Relaxed structures from a DFT study of these cases, among others:
- the reaction O(surface) + 2 HF(g) → 2 F(surface) + H2O(g) on initially bare rutile SnO2(110), after replacing 0.8 O per nm² by 2 F each
- the reaction O(surface) + F2(g) → 2 F(surface) + 1/2 O2(g) on initially bare rutile SnO2(110), after replacing 0.8 O per nm² by 2 F each
- the reaction O(surface) + 2 HF(g) → 2 F(surface) + H2O(g) on initially bare rutile SnO2(110), after replacing 1.6 O per nm² by 2 F each
- the reaction O(surface) + F2(g) → 2 F(surface) + 1/2 O2(g) on initially bare rutile SnO2(110), after replacing 1.6 O per nm² by 2 F each
- the reaction O(surface) + 2 HF(g) → 2 F(surface) + H2O(g) on initially bare rutile SnO2(110), after replacing 2.3 O per nm² by 2 F each
- the reaction O(surface) + F2(g) → 2 F(surface) + 1/2 O2(g) on initially bare rutile SnO2(110), after replacing 2.3 O per nm² by 2 F each
- the removal of one surface atom as SnF4(g) on initially bare rutile SnO2(110), after replacing 2.3 O per nm² by 2 F each
- the reaction O(surface) + 2 HF(g) → 2 F(surface) + H2O(g) on initially bare rutile SnO2(110), after replacing 3.1 O per nm² by 2 F each

They can include metastable forms and reference structures, such as a clean host or a free molecule. Learned potentials proposed many of the starting structures, and made any amorphous part.

The surface at one coverage (F2O95Sn48), relaxed in r2SCAN+rVV10 with the first 72 atoms held:
145
Lattice="11.7086 0 0 4.0184 10.9974 0 0 0 32" pbc="T T F"
O 7.163 0.916 2
O 9.784 2.749 2
O 12.405 4.582 2
O 3.318 6.415 2
O 5.939 8.248 2
O 8.56 10.081 2
Sn 5.852 0 3.164
Sn 8.473 1.833 3.164
Sn 11.095 3.666 3.164
Sn 13.716 5.498 3.164
Sn 4.628 7.331 3.164
Sn 7.25 9.164 3.164
O 9.682 0.104 3.285
O 4.644 1.728 3.286
O 12.303 1.937 3.285
O 7.265 3.561 3.286
O 3.216 3.77 3.285
O 9.886 5.394 3.286
O 5.837 5.603 3.285
O 12.507 7.226 3.286
O 8.458 7.436 3.285
O 3.42 9.059 3.286
O 11.079 9.269 3.285
O 6.041 10.892 3.286
Sn 11.706 0 3.57
Sn 2.619 1.833 3.57
Sn 5.24 3.666 3.57
Sn 7.861 5.498 3.57
Sn 10.482 7.331 3.57
Sn 13.104 9.164 3.57
O 7.163 0.916 4.616
O 9.784 2.749 4.616
O 12.405 4.582 4.616
O 3.318 6.415 4.616
O 5.939 8.248 4.616
O 8.56 10.08 4.616
O 11.706 0 5.556
O 2.619 1.833 5.556
O 5.24 3.666 5.556
O 7.861 5.499 5.556
O 10.482 7.332 5.556
O 13.103 9.165 5.556
Sn 7.163 0.916 6.634
Sn 9.784 2.749 6.634
Sn 12.405 4.582 6.634
Sn 3.317 6.415 6.634
Sn 5.939 8.248 6.634
Sn 8.56 10.081 6.634
O 9.226 0.756 6.745
O 5.099 1.077 6.744
O 11.847 2.589 6.745
O 7.72 2.91 6.744
O 2.76 4.421 6.745
O 10.341 4.743 6.744
O 5.381 6.254 6.745
O 12.962 6.576 6.744
O 8.002 8.087 6.745
O 3.875 8.409 6.744
O 10.623 9.92 6.745
O 6.496 10.242 6.744
Sn 1.308 0.916 6.898
Sn 3.929 2.749 6.898
Sn 6.551 4.582 6.898
Sn 9.172 6.415 6.898
Sn 11.793 8.248 6.898
Sn 14.414 10.081 6.898
O 11.706 0 8.166
O 2.619 1.833 8.166
O 5.24 3.666 8.166
O 7.861 5.498 8.166
O 10.482 7.331 8.166
O 13.104 9.164 8.166
O 7.156 0.926 8.721
O 9.775 2.758 8.717
O 12.437 4.588 8.727
O 3.325 6.404 8.746
O 5.922 8.22 8.727
O 8.555 10.092 8.717
Sn 8.476 1.833 9.988
Sn 11.102 3.671 9.969
Sn 7.242 9.159 9.969
Sn 9.87 10.995 9.988
O 9.641 0.165 10.132
O 12.259 1.99 10.122
O 9.931 5.341 10.115
Sn 2.023 5.511 10.053
Sn 4.61 7.321 10.053
O 8.424 7.496 10.122
O 11.037 9.328 10.132
O 6.074 10.832 10.115
O 4.685 1.678 10.163
Sn 2.609 1.823 10.22
O 7.298 3.504 10.163
Sn 5.24 3.665 10.245
O 3.188 3.815 10.184
Sn 7.874 5.504 10.22
O 5.804 5.644 10.184
O 12.543 7.177 10.15
O 3.455 9.009 10.15
Sn 10.485 7.334 10.252
Sn 13.103 9.165 10.253
Sn 15.722 10.996 10.252
O 7.161 0.918 11.33
O 9.779 2.758 11.328
O 12.385 4.562 11.321
O 5.965 8.26 11.321
O 8.554 10.088 11.328
O 3.317 6.415 11.417
O 2.596 1.758 12.227
O 7.94 5.494 12.227
O 11.695 0.028 12.268
O 5.267 3.628 12.317
O 10.46 7.352 12.268
O 13.075 9.206 12.266
Sn 7.175 0.899 13.31
Sn 9.779 2.756 13.314
Sn 12.408 4.57 13.306
Sn 5.949 8.241 13.306
Sn 8.556 10.088 13.315
O 2.723 4.409 13.464
O 5.406 6.285 13.464
Sn 3.314 6.419 13.517
O 12.951 6.494 13.502
O 3.956 8.391 13.502
O 9.187 0.828 13.617
O 5.144 1.059 13.613
O 11.807 2.637 13.601
Sn 3.854 2.709 13.575
O 7.722 2.861 13.613
Sn 6.614 4.639 13.575
O 10.374 4.681 13.611
O 7.971 8.142 13.601
O 10.569 9.981 13.616
O 6.542 10.189 13.611
Sn 1.288 0.899 13.733
Sn 9.195 6.428 13.733
Sn 11.805 8.229 13.714
Sn 14.428 10.063 13.714
F 5.231 3.679 14.838
O 11.689 0.005 14.898
O 2.647 1.832 14.852
O 7.852 5.472 14.852
O 10.483 7.349 14.898
O 13.105 9.161 14.867
F 3.382 6.324 15.43

The surface at one coverage (F4O94Sn48), relaxed in r2SCAN+rVV10 with the first 72 atoms held:
146
Lattice="11.7086 0 0 4.0184 10.9974 0 0 0 32" pbc="T T F"
O 7.163 0.916 2
O 9.784 2.749 2
O 12.405 4.582 2
O 3.318 6.415 2
O 5.939 8.248 2
O 8.56 10.081 2
Sn 5.852 0 3.164
Sn 8.473 1.833 3.164
Sn 11.095 3.666 3.164
Sn 13.716 5.498 3.164
Sn 4.628 7.331 3.164
Sn 7.25 9.164 3.164
O 9.682 0.104 3.285
O 4.644 1.728 3.286
O 12.303 1.937 3.285
O 7.265 3.561 3.286
O 3.216 3.77 3.285
O 9.886 5.394 3.286
O 5.837 5.603 3.285
O 12.507 7.226 3.286
O 8.458 7.436 3.285
O 3.42 9.059 3.286
O 11.079 9.269 3.285
O 6.041 10.892 3.286
Sn 11.706 0 3.57
Sn 2.619 1.833 3.57
Sn 5.24 3.666 3.57
Sn 7.861 5.498 3.57
Sn 10.482 7.331 3.57
Sn 13.104 9.164 3.57
O 7.163 0.916 4.616
O 9.784 2.749 4.616
O 12.405 4.582 4.616
O 3.318 6.415 4.616
O 5.939 8.248 4.616
O 8.56 10.08 4.616
O 11.706 0 5.556
O 2.619 1.833 5.556
O 5.24 3.666 5.556
O 7.861 5.499 5.556
O 10.482 7.332 5.556
O 13.103 9.165 5.556
Sn 7.163 0.916 6.634
Sn 9.784 2.749 6.634
Sn 12.405 4.582 6.634
Sn 3.317 6.415 6.634
Sn 5.939 8.248 6.634
Sn 8.56 10.081 6.634
O 9.226 0.756 6.745
O 5.099 1.077 6.744
O 11.847 2.589 6.745
O 7.72 2.91 6.744
O 2.76 4.421 6.745
O 10.341 4.743 6.744
O 5.381 6.254 6.745
O 12.962 6.576 6.744
O 8.002 8.087 6.745
O 3.875 8.409 6.744
O 10.623 9.92 6.745
O 6.496 10.242 6.744
Sn 1.308 0.916 6.898
Sn 3.929 2.749 6.898
Sn 6.551 4.582 6.898
Sn 9.172 6.415 6.898
Sn 11.793 8.248 6.898
Sn 14.414 10.081 6.898
O 11.706 0 8.166
O 2.619 1.833 8.166
O 5.24 3.666 8.166
O 7.861 5.498 8.166
O 10.482 7.331 8.166
O 13.104 9.164 8.166
O 7.162 0.917 8.748
O 9.758 2.732 8.724
O 12.431 4.601 8.724
O 3.317 6.416 8.748
O 5.912 8.23 8.724
O 8.585 10.1 8.724
Sn 11.094 3.666 9.952
Sn 7.249 9.165 9.952
Sn 5.867 0.011 10.053
Sn 8.458 1.823 10.053
O 12.263 1.994 10.095
O 9.925 5.338 10.096
Sn 2.022 5.509 10.053
Sn 4.613 7.321 10.053
O 8.418 7.493 10.095
O 6.08 10.836 10.096
Sn 0.006 0.006 10.222
O 9.645 0.149 10.174
O 4.68 1.684 10.175
Sn 2.61 1.827 10.222
O 7.294 3.512 10.175
Sn 5.24 3.666 10.249
O 3.186 3.82 10.174
Sn 7.87 5.505 10.222
O 5.8 5.648 10.174
O 12.543 7.183 10.175
Sn 10.473 7.326 10.222
O 3.449 9.011 10.175
Sn 13.103 9.165 10.249
O 11.05 9.319 10.174
O 9.809 2.767 11.318
O 12.38 4.565 11.318
O 5.964 8.265 11.318
O 8.535 10.064 11.318
O 7.162 0.917 11.416
O 3.317 6.415 11.416
O 0.054 0.041 12.228
O 2.561 1.794 12.228
O 7.918 5.54 12.228
O 10.424 7.293 12.228
O 5.24 3.667 12.318
O 13.103 9.165 12.318
Sn 9.786 2.752 13.303
Sn 12.402 4.581 13.303
Sn 5.941 8.251 13.303
Sn 8.557 10.08 13.303
O 9.243 0.803 13.489
Sn 7.162 0.917 13.506
O 5.081 1.031 13.488
O 7.769 2.911 13.488
O 2.71 4.422 13.489
O 5.398 6.301 13.489
Sn 3.317 6.416 13.506
O 12.945 6.53 13.488
O 3.924 8.41 13.488
O 10.574 9.921 13.489
O 11.81 2.642 13.611
Sn 3.859 2.701 13.572
Sn 6.62 4.632 13.572
O 10.378 4.691 13.61
O 7.965 8.141 13.611
Sn 11.722 8.2 13.572
Sn 14.484 10.131 13.572
O 6.533 10.19 13.61
Sn 1.308 0.917 13.748
Sn 9.171 6.416 13.748
F 5.239 3.666 14.825
F 13.103 9.165 14.825
O 2.647 1.853 14.867
O 7.833 5.479 14.867
O 10.51 7.352 14.867
O 15.697 10.978 14.867
F 7.161 0.918 15.423
F 3.317 6.417 15.423

The surface at one coverage (F6O93Sn48), relaxed in r2SCAN+rVV10 with the first 72 atoms held:
147
Lattice="11.7086 0 0 4.0184 10.9974 0 0 0 32" pbc="T T F"
O 7.163 0.916 2
O 9.784 2.749 2
O 12.405 4.582 2
O 3.318 6.415 2
O 5.939 8.248 2
O 8.56 10.081 2
Sn 5.852 0 3.164
Sn 8.473 1.833 3.164
Sn 11.095 3.666 3.164
Sn 13.716 5.498 3.164
Sn 4.628 7.331 3.164
Sn 7.25 9.164 3.164
O 9.682 0.104 3.285
O 4.644 1.728 3.286
O 12.303 1.937 3.285
O 7.265 3.561 3.286
O 3.216 3.77 3.285
O 9.886 5.394 3.286
O 5.837 5.603 3.285
O 12.507 7.226 3.286
O 8.458 7.436 3.285
O 3.42 9.059 3.286
O 11.079 9.269 3.285
O 6.041 10.892 3.286
Sn 11.706 0 3.57
Sn 2.619 1.833 3.57
Sn 5.24 3.666 3.57
Sn 7.861 5.498 3.57
Sn 10.482 7.331 3.57
Sn 13.104 9.164 3.57
O 7.163 0.916 4.616
O 9.784 2.749 4.616
O 12.405 4.582 4.616
O 3.318 6.415 4.616
O 5.939 8.248 4.616
O 8.56 10.08 4.616
O 11.706 0 5.556
O 2.619 1.833 5.556
O 5.24 3.666 5.556
O 7.861 5.499 5.556
O 10.482 7.332 5.556
O 13.103 9.165 5.556
Sn 7.163 0.916 6.634
Sn 9.784 2.749 6.634
Sn 12.405 4.582 6.634
Sn 3.317 6.415 6.634
Sn 5.939 8.248 6.634
Sn 8.56 10.081 6.634
O 9.226 0.756 6.745
O 5.099 1.077 6.744
O 11.847 2.589 6.745
O 7.72 2.91 6.744
O 2.76 4.421 6.745
O 10.341 4.743 6.744
O 5.381 6.254 6.745
O 12.962 6.576 6.744
O 8.002 8.087 6.745
O 3.875 8.409 6.744
O 10.623 9.92 6.745
O 6.496 10.242 6.744
Sn 1.308 0.916 6.898
Sn 3.929 2.749 6.898
Sn 6.551 4.582 6.898
Sn 9.172 6.415 6.898
Sn 11.793 8.248 6.898
Sn 14.414 10.081 6.898
O 11.706 0 8.166
O 2.619 1.833 8.166
O 5.24 3.666 8.166
O 7.861 5.498 8.166
O 10.482 7.331 8.166
O 13.104 9.164 8.166
O 7.171 0.904 8.738
O 9.78 2.755 8.742
O 12.414 4.57 8.738
O 3.313 6.421 8.742
O 5.947 8.236 8.738
O 8.556 10.087 8.742
Sn 8.486 1.839 10.039
Sn 11.084 3.656 10.04
Sn 2.02 5.505 10.039
Sn 4.617 7.322 10.04
Sn 7.262 9.171 10.04
Sn 9.86 10.988 10.04
O 4.687 1.684 10.145
O 7.291 3.506 10.145
O 9.929 5.35 10.145
O 12.533 7.171 10.145
O 3.463 9.016 10.145
O 6.067 10.837 10.145
O 9.658 0.156 10.158
Sn 2.622 1.829 10.197
O 12.263 1.978 10.158
Sn 5.241 3.664 10.244
O 3.192 3.822 10.158
Sn 7.864 5.495 10.197
O 5.796 5.643 10.158
Sn 10.484 7.33 10.244
O 8.434 7.488 10.158
Sn 13.106 9.16 10.197
O 11.039 9.309 10.158
Sn 4.017 10.995 10.244
O 7.167 0.91 11.321
O 12.41 4.576 11.321
O 5.943 8.241 11.321
O 9.773 2.764 11.42
O 3.307 6.43 11.42
O 8.549 10.096 11.42
O 2.648 1.792 12.19
O 7.89 5.457 12.19
O 13.132 9.123 12.19
O 11.705 0.002 12.311
O 5.239 3.668 12.311
O 10.481 7.334 12.311
Sn 7.189 0.879 13.302
Sn 12.431 4.545 13.302
Sn 5.965 8.211 13.302
O 9.204 0.746 13.486
O 5.185 1.086 13.543
O 11.864 2.607 13.487
O 7.683 2.832 13.543
Sn 9.777 2.759 13.526
O 2.738 4.412 13.486
O 10.428 4.751 13.543
O 5.398 6.272 13.487
Sn 3.311 6.425 13.526
O 12.925 6.498 13.543
O 7.98 8.078 13.486
O 3.961 8.417 13.543
O 10.64 9.938 13.487
Sn 8.553 10.091 13.526
O 6.459 10.164 13.543
Sn 1.363 0.932 13.585
Sn 3.896 2.703 13.585
Sn 6.605 4.598 13.585
Sn 9.138 6.369 13.585
Sn 11.848 8.264 13.585
Sn 14.381 10.035 13.585
O 2.647 1.794 14.812
O 7.889 5.459 14.812
O 13.131 9.125 14.812
F 11.689 0.025 14.861
F 5.223 3.69 14.861
F 10.465 7.356 14.861
F 9.829 2.686 15.437
F 3.362 6.352 15.437
F 8.605 10.018 15.438

The surface at one coverage (F8O92Sn48), relaxed in r2SCAN+rVV10 with the first 72 atoms held:
148
Lattice="11.7086 0 0 4.0184 10.9974 0 0 0 32" pbc="T T F"
O 7.163 0.916 2
O 9.784 2.749 2
O 12.405 4.582 2
O 3.318 6.415 2
O 5.939 8.248 2
O 8.56 10.081 2
Sn 5.852 0 3.164
Sn 8.473 1.833 3.164
Sn 11.095 3.666 3.164
Sn 13.716 5.498 3.164
Sn 4.628 7.331 3.164
Sn 7.25 9.164 3.164
O 9.682 0.104 3.285
O 4.644 1.728 3.286
O 12.303 1.937 3.285
O 7.265 3.561 3.286
O 3.216 3.77 3.285
O 9.886 5.394 3.286
O 5.837 5.603 3.285
O 12.507 7.226 3.286
O 8.458 7.436 3.285
O 3.42 9.059 3.286
O 11.079 9.269 3.285
O 6.041 10.892 3.286
Sn 11.706 0 3.57
Sn 2.619 1.833 3.57
Sn 5.24 3.666 3.57
Sn 7.861 5.498 3.57
Sn 10.482 7.331 3.57
Sn 13.104 9.164 3.57
O 7.163 0.916 4.616
O 9.784 2.749 4.616
O 12.405 4.582 4.616
O 3.318 6.415 4.616
O 5.939 8.248 4.616
O 8.56 10.08 4.616
O 11.706 0 5.556
O 2.619 1.833 5.556
O 5.24 3.666 5.556
O 7.861 5.499 5.556
O 10.482 7.332 5.556
O 13.103 9.165 5.556
Sn 7.163 0.916 6.634
Sn 9.784 2.749 6.634
Sn 12.405 4.582 6.634
Sn 3.317 6.415 6.634
Sn 5.939 8.248 6.634
Sn 8.56 10.081 6.634
O 9.226 0.756 6.745
O 5.099 1.077 6.744
O 11.847 2.589 6.745
O 7.72 2.91 6.744
O 2.76 4.421 6.745
O 10.341 4.743 6.744
O 5.381 6.254 6.745
O 12.962 6.576 6.744
O 8.002 8.087 6.745
O 3.875 8.409 6.744
O 10.623 9.92 6.745
O 6.496 10.242 6.744
Sn 1.308 0.916 6.898
Sn 3.929 2.749 6.898
Sn 6.551 4.582 6.898
Sn 9.172 6.415 6.898
Sn 11.793 8.248 6.898
Sn 14.414 10.081 6.898
O 11.706 0 8.166
O 2.619 1.833 8.166
O 5.24 3.666 8.166
O 7.861 5.498 8.166
O 10.482 7.331 8.166
O 13.104 9.164 8.166
O 12.404 4.583 8.728
O 8.559 10.082 8.728
O 7.188 0.935 8.756
O 9.758 2.733 8.756
O 3.342 6.434 8.756
O 5.912 8.231 8.756
Sn 5.867 0.011 10.022
Sn 11.078 3.655 10.022
Sn 2.022 5.51 10.022
Sn 7.233 9.154 10.022
O 4.681 1.682 10.128
Sn 8.473 1.833 10.121
O 12.265 1.984 10.127
O 3.185 3.822 10.127
O 9.916 5.343 10.128
O 12.545 7.181 10.128
Sn 4.628 7.332 10.121
O 8.419 7.483 10.127
O 11.048 9.321 10.127
O 6.071 10.842 10.128
Sn 0.007 0.007 10.22
O 9.655 0.143 10.209
Sn 2.619 1.833 10.194
O 7.291 3.524 10.21
Sn 5.23 3.66 10.219
Sn 7.87 5.506 10.22
O 5.81 5.642 10.209
Sn 10.482 7.332 10.194
O 3.446 9.022 10.21
Sn 13.094 9.158 10.219
O 12.405 4.583 11.31
O 8.56 10.081 11.31
O 7.143 0.904 11.417
O 9.802 2.763 11.417
O 3.298 6.403 11.417
O 5.957 8.262 11.417
O 2.618 1.834 12.186
O 10.482 7.332 12.186
O 0.059 0.043 12.27
O 5.179 3.624 12.269
O 7.922 5.542 12.27
O 13.042 9.122 12.269
Sn 12.405 4.583 13.297
Sn 8.559 10.082 13.297
O 9.238 0.739 13.436
O 7.707 2.928 13.437
Sn 6.55 4.583 13.438
O 5.393 6.237 13.436
O 3.862 8.427 13.437
Sn 14.414 10.082 13.437
Sn 7.162 0.916 13.507
O 5.078 1.037 13.501
O 11.867 2.63 13.501
Sn 9.784 2.75 13.507
O 2.715 4.418 13.5
O 10.386 4.748 13.501
Sn 3.316 6.415 13.507
O 12.942 6.536 13.501
O 8.022 8.129 13.501
Sn 5.939 8.249 13.507
O 10.578 9.916 13.5
O 6.541 10.247 13.501
Sn 1.375 0.964 13.599
Sn 3.862 2.703 13.598
Sn 9.239 6.463 13.599
Sn 11.725 8.202 13.598
F 5.271 3.688 14.805
F 7.83 5.478 14.805
F 13.134 9.187 14.805
F 15.693 10.976 14.805
O 2.618 1.834 14.854
O 10.482 7.333 14.854
F 7.15 0.908 15.417
F 9.796 2.758 15.417
F 3.305 6.407 15.417
F 5.951 8.257 15.417

The surface at one coverage (F12O90Sn48), relaxed in r2SCAN+rVV10 with the first 72 atoms held:
150
Lattice="11.7086 0 0 4.0184 10.9974 0 0 0 32" pbc="T T F"
O 7.163 0.916 2
O 9.784 2.749 2
O 12.405 4.582 2
O 3.318 6.415 2
O 5.939 8.248 2
O 8.56 10.081 2
Sn 5.852 0 3.164
Sn 8.473 1.833 3.164
Sn 11.095 3.666 3.164
Sn 13.716 5.498 3.164
Sn 4.628 7.331 3.164
Sn 7.25 9.164 3.164
O 9.682 0.104 3.285
O 4.644 1.728 3.286
O 12.303 1.937 3.285
O 7.265 3.561 3.286
O 3.216 3.77 3.285
O 9.886 5.394 3.286
O 5.837 5.603 3.285
O 12.507 7.226 3.286
O 8.458 7.436 3.285
O 3.42 9.059 3.286
O 11.079 9.269 3.285
O 6.041 10.892 3.286
Sn 11.706 0 3.57
Sn 2.619 1.833 3.57
Sn 5.24 3.666 3.57
Sn 7.861 5.498 3.57
Sn 10.482 7.331 3.57
Sn 13.104 9.164 3.57
O 7.163 0.916 4.616
O 9.784 2.749 4.616
O 12.405 4.582 4.616
O 3.318 6.415 4.616
O 5.939 8.248 4.616
O 8.56 10.08 4.616
O 11.706 0 5.556
O 2.619 1.833 5.556
O 5.24 3.666 5.556
O 7.861 5.499 5.556
O 10.482 7.332 5.556
O 13.103 9.165 5.556
Sn 7.163 0.916 6.634
Sn 9.784 2.749 6.634
Sn 12.405 4.582 6.634
Sn 3.317 6.415 6.634
Sn 5.939 8.248 6.634
Sn 8.56 10.081 6.634
O 9.226 0.756 6.745
O 5.099 1.077 6.744
O 11.847 2.589 6.745
O 7.72 2.91 6.744
O 2.76 4.421 6.745
O 10.341 4.743 6.744
O 5.381 6.254 6.745
O 12.962 6.576 6.744
O 8.002 8.087 6.745
O 3.875 8.409 6.744
O 10.623 9.92 6.745
O 6.496 10.242 6.744
Sn 1.308 0.916 6.898
Sn 3.929 2.749 6.898
Sn 6.551 4.582 6.898
Sn 9.172 6.415 6.898
Sn 11.793 8.248 6.898
Sn 14.414 10.081 6.898
O 11.706 0 8.166
O 2.619 1.833 8.166
O 5.24 3.666 8.166
O 7.861 5.498 8.166
O 10.482 7.331 8.166
O 13.104 9.164 8.166
O 7.163 0.917 8.766
O 9.784 2.749 8.766
O 12.405 4.582 8.766
O 3.318 6.415 8.766
O 5.939 8.248 8.766
O 8.56 10.081 8.766
Sn 5.852 0 10.094
Sn 8.473 1.833 10.094
Sn 11.094 3.666 10.094
Sn 13.715 5.499 10.094
Sn 4.628 7.332 10.094
Sn 7.249 9.165 10.094
Sn 11.706 0 10.192
O 9.652 0.147 10.159
O 4.672 1.687 10.16
Sn 2.619 1.833 10.192
O 12.273 1.98 10.159
O 7.294 3.52 10.16
Sn 5.24 3.666 10.192
O 3.186 3.813 10.159
O 9.915 5.353 10.16
Sn 7.861 5.499 10.192
O 5.807 5.646 10.159
O 12.536 7.186 10.16
Sn 10.482 7.332 10.192
O 8.428 7.478 10.159
O 3.449 9.019 10.16
Sn 13.103 9.165 10.192
O 11.05 9.311 10.159
O 6.07 10.851 10.16
O 7.162 0.917 11.422
O 9.783 2.75 11.422
O 12.405 4.583 11.422
O 3.317 6.416 11.422
O 5.938 8.248 11.422
O 8.56 10.081 11.422
O 11.706 0.001 12.219
O 2.619 1.834 12.219
O 5.24 3.667 12.219
O 7.861 5.5 12.219
O 10.482 7.333 12.219
O 13.104 9.166 12.219
O 9.243 0.732 13.452
Sn 1.308 0.917 13.467
Sn 7.162 0.917 13.512
O 5.082 1.102 13.451
O 11.864 2.565 13.452
Sn 9.783 2.75 13.512
Sn 3.93 2.75 13.467
O 7.703 2.935 13.451
O 2.777 4.398 13.452
Sn 6.551 4.583 13.467
Sn 12.404 4.583 13.512
O 10.324 4.768 13.451
O 5.398 6.231 13.452
Sn 3.317 6.416 13.512
Sn 9.172 6.416 13.467
O 12.945 6.601 13.451
O 8.019 8.064 13.452
Sn 5.938 8.248 13.512
Sn 11.793 8.249 13.467
O 3.858 8.433 13.451
O 10.64 9.897 13.452
Sn 8.559 10.081 13.512
Sn 14.414 10.082 13.467
O 6.479 10.266 13.451
F 11.706 0.001 14.793
F 2.619 1.835 14.793
F 5.24 3.667 14.793
F 7.861 5.5 14.793
F 10.482 7.333 14.793
F 13.103 9.166 14.793
F 7.161 0.918 15.413
F 9.784 2.751 15.413
F 12.404 4.584 15.413
F 3.316 6.416 15.413
F 5.937 8.249 15.413
F 8.559 10.082 15.413

The surface at one coverage (F18O87Sn48), relaxed in r2SCAN+rVV10 with the first 72 atoms held:
153
Lattice="11.7086 0 0 4.0184 10.9974 0 0 0 32" pbc="T T F"
O 7.163 0.916 2
O 9.784 2.749 2
O 12.405 4.582 2
O 3.318 6.415 2
O 5.939 8.248 2
O 8.56 10.081 2
Sn 5.852 0 3.164
Sn 8.473 1.833 3.164
Sn 11.095 3.666 3.164
Sn 13.716 5.498 3.164
Sn 4.628 7.331 3.164
Sn 7.25 9.164 3.164
O 9.682 0.104 3.285
O 4.644 1.728 3.286
O 12.303 1.937 3.285
O 7.265 3.561 3.286
O 3.216 3.77 3.285
O 9.886 5.394 3.286
O 5.837 5.603 3.285
O 12.507 7.226 3.286
O 8.458 7.436 3.285
O 3.42 9.059 3.286
O 11.079 9.269 3.285
O 6.041 10.892 3.286
Sn 11.706 0 3.57
Sn 2.619 1.833 3.57
Sn 5.24 3.666 3.57
Sn 7.861 5.498 3.57
Sn 10.482 7.331 3.57
Sn 13.104 9.164 3.57
O 7.163 0.916 4.616
O 9.784 2.749 4.616
O 12.405 4.582 4.616
O 3.318 6.415 4.616
O 5.939 8.248 4.616
O 8.56 10.08 4.616
O 11.706 0 5.556
O 2.619 1.833 5.556
O 5.24 3.666 5.556
O 7.861 5.499 5.556
O 10.482 7.332 5.556
O 13.103 9.165 5.556
Sn 7.163 0.916 6.634
Sn 9.784 2.749 6.634
Sn 12.405 4.582 6.634
Sn 3.317 6.415 6.634
Sn 5.939 8.248 6.634
Sn 8.56 10.081 6.634
O 9.226 0.756 6.745
O 5.099 1.077 6.744
O 11.847 2.589 6.745
O 7.72 2.91 6.744
O 2.76 4.421 6.745
O 10.341 4.743 6.744
O 5.381 6.254 6.745
O 12.962 6.576 6.744
O 8.002 8.087 6.745
O 3.875 8.409 6.744
O 10.623 9.92 6.745
O 6.496 10.242 6.744
Sn 1.308 0.916 6.898
Sn 3.929 2.749 6.898
Sn 6.551 4.582 6.898
Sn 9.172 6.415 6.898
Sn 11.793 8.248 6.898
Sn 14.414 10.081 6.898
O 11.706 0 8.166
O 2.619 1.833 8.166
O 5.24 3.666 8.166
O 7.861 5.498 8.166
O 10.482 7.331 8.166
O 13.104 9.164 8.166
O 5.921 8.245 8.74
O 8.56 10.093 8.737
O 7.18 0.929 8.757
O 9.795 2.724 8.764
O 12.425 4.561 8.766
O 3.324 6.397 8.763
Sn 5.867 0.008 10.04
Sn 7.248 9.152 10.03
O 4.678 1.688 10.141
Sn 8.482 1.836 10.1
Sn 11.096 3.663 10.079
O 9.922 5.336 10.104
Sn 2.011 5.497 10.092
O 12.563 7.189 10.136
Sn 4.623 7.323 10.068
O 8.422 7.486 10.112
O 9.639 0.13 10.187
Sn 2.621 1.823 10.189
O 12.271 1.964 10.197
O 7.3 3.516 10.158
Sn 5.247 3.666 10.19
O 3.189 3.807 10.182
Sn 7.879 5.502 10.191
O 5.812 5.645 10.168
O 3.432 9.003 10.152
Sn 13.094 9.151 10.178
O 11.065 9.327 10.156
O 6.062 10.839 10.157
Sn 15.714 10.979 10.221
Sn 10.494 7.326 10.272
O 8.539 10.131 11.337
O 7.144 0.92 11.416
O 9.79 2.754 11.42
O 12.41 4.583 11.414
O 3.333 6.417 11.428
O 5.916 8.273 11.368
O 2.65 1.775 12.222
O 5.273 3.639 12.223
O 7.913 5.499 12.207
O 10.55 7.315 12.233
F 13.204 9.141 12.217
O 3.994 10.918 12.271
O 8.013 8.122 13.215
F 13.051 6.539 13.345
F 10.57 9.939 13.303
O 9.24 0.708 13.378
O 11.883 2.553 13.433
O 2.797 4.38 13.414
Sn 6.609 4.576 13.445
O 5.452 6.232 13.449
Sn 9.28 6.481 13.43
Sn 5.981 8.223 13.425
Sn 8.524 10.089 13.354
Sn 1.294 0.901 13.459
Sn 7.193 0.926 13.483
O 5.077 1.058 13.496
Sn 3.944 2.737 13.466
Sn 9.803 2.738 13.506
O 7.725 2.91 13.47
Sn 12.414 4.554 13.475
O 10.361 4.746 13.493
Sn 3.39 6.381 13.499
O 3.939 8.403 13.519
O 6.478 10.247 13.537
Sn 14.396 10.04 13.636
F 7.876 5.466 14.723
F 0.057 0.035 14.845
F 2.629 1.819 14.782
F 5.264 3.656 14.768
F 13.328 9.259 14.976
F 9.568 7.333 15.216
F 8.651 9.851 15.339
F 7.111 0.719 15.361
F 9.826 2.621 15.401
F 12.501 4.691 15.361
F 3.352 6.361 15.391
F 6.51 8.086 15.375
Sn 8.239 8.302 16.721
F 7.768 6.555 17.254
F 9.889 8.677 17.549
F 7.06 9.512 17.572
